Within r²SCAN+rVV10, LaScCo4Ni2C2 (I4/mmm) (remark: doubtful: the cell and its end members may not have kept one structure) is found to have an energy of mixing from ScCo2NiC and LaCo2NiC in the P4/mmm structure of 27.31 meV/atom.